DFT results

Task: estimate the r²SCAN result for FeSi<sub>4</sub>As<sub>3</sub>P in P1.
Answer: energy of mixing from FeSi4P4 and FeSi4As4 in the P1 structure 14.18 meV/atom